Calculated properties

DFT (r2SCAN) gives Al replacing Si near the interface between nitrided SiO$_2$ and the 4H-SiC(11$\bar{2}$0) substrate (2.1 Å on the 4H-SiC side of interface 1) (remark: one site in one model; shallow levels aren't counted) a stable charge state q at E$_F$ = E$_V$ (4H-SiC) of 0.00 e and a stable charge state for E$_F$ at the 4H-SiC conduction band minimum of -1 e.